{"formula": "4H-SnS2", "sg": "P63mc", "case": "P substituting for S (site 2 of 2), 1 in 16", "xc": "PBE+D3(BJ)", "highest spin moment of any atom [Bohr magnetons]": 0.213}